{"compound": "O vacancy decorated with 2 H near the interface of amorphous SiO₂ on amorphous InGaZnO₄ (model no. 2)", "system": "in the amorphous InGaZnO₄, 0.5 Å away from interface 1", "method": "HSE06", "remark": "one site in one model; includes a wider rearrangement of the stack; a lower structure may be missing; not checked against measurements", "EB (bound if positive) relative to 2 separate interstitial H atoms at 5.0 Å in a-SiO₂, for EF = E_CBM(a-InGaZnO₄) [eV]": 2.14}